## MgSbO₂Br (P2₁/m, monoclinic)
r2SCAN+rVV10 results
electron effective mass m*: 1.20 m₀

## Y₈RuAl₃ (P6₃mc, hexagonal)
DFT (r2SCAN) results
zz component of the Ru electric-field-gradient tensor in its principal axis system: 1.45 ×10²¹ V/m²
electric field gradient asymmetry η at the ruthenium nucleus: 0.00
Ru quadrupolar coupling magnitude: 16.1 MHz
highest ν_NQR(Ru): 4.84 MHz
zz component of the Al electric-field-gradient tensor in its principal axis system: 1.13 ×10²¹ V/m²
electric field gradient asymmetry η at the aluminum nucleus: 0.57

## Sr3Mg2Zn (P4/mmm)
DFT (r2SCAN) results
lightness in the CIE L*a*b* color space: 82
a* coordinate in CIELAB color space: -3
b*: 1
C* (CIELAB color): 3

## K3TmSi2O7 (P63/mcm)
DFT (r2SCAN) results
me* (∥ ab): 0.61 m₀
c-axis electron effective mass: 0.51 m₀

## TiNiRhPt (Pmmm, orthorhombic)
DFT (r2SCAN) results
resistivity–mean free path product along the worst axis: 21.2 ×10⁻¹⁶ Ω m²
degree of transport spin polarisation: -26 %

## Ca₂MgSn₉ (P4/mmm, tetragonal)
DFT (r2SCAN) results
zz component of the Ca electric-field-gradient tensor in its principal axis system: 0.21 ×10²¹ V/m²
electric field gradient asymmetry η at the calcium nucleus: 0.00
Ca quadrupolar coupling magnitude: 0.212 MHz
highest ν_NQR(Ca): 0.045 MHz
zz component of the Mg electric-field-gradient tensor in its principal axis system: -0.07 ×10²¹ V/m²
electric field gradient asymmetry η at the magnesium nucleus: 0.00

## KSrP (Pnma, orthorhombic)
hybrid DFT (HSE06) results
computed band gap: 1.96 eV

## Ba₃InAlSi₂ (Imm2, orthorhombic)
DFT (r2SCAN) results
rigidity modulus: 22.5 GPa
elastic modulus (E): 56.1 GPa
Poisson's ratio (μ): 0.24
crystal density: 4.41 g/cm^3
bulk modulus under hydrostatic loading: 36.4 GPa
universal elastic anisotropy index: 0.57

## SrLa₂Te₄ (I4̄2d, tetragonal)
r2SCAN+rVV10 results
elastic constant C11: 97.2 GPa
elastic constant C12: 23.4 GPa
elastic constant C13: 24.4 GPa
elastic constant C33: 95.8 GPa
elastic constant C44: 23.0 GPa
elastic constant C66: 21.2 GPa

## DyCr₂Ge₂ (I4/mmm, tetragonal)
DFT (r2SCAN) results
lightness in the CIE L*a*b* color space: 76
a* coordinate in CIELAB color space: 0.00
b*: 11
C* (CIELAB color): 11

## Cu₄Hf₇S₁₆ (R3m, rhombohedral)
DFT (r2SCAN) results
copper 3d occupation number per atom: 9.7
occupied Cu 3d band center relative to the valence band maximum: -1.68 eV
hafnium 5d occupation number per atom: 2.6
sulfur 3p occupation number per atom: 4.7
occupied S 3p band center relative to the valence band maximum: -3.31 eV

## CaY5Au6 (Cmmm)
DFT (r2SCAN) results
Im ε_inter at ħω = 3 eV: 7.1
Im ε_inter at ħω = 5 eV: 6.6